Sn in place of one Mo atom 5.0 Å below the Si-terminated tetragonal MoSi2(112) surface was studied in rev-vdW-DF2 (remark: this method missed its lab check on pure metals), where its formation energy of substitutional Sn on the Mo site (relative to bulk solid α-Sn and Mo) equals 4.83 eV.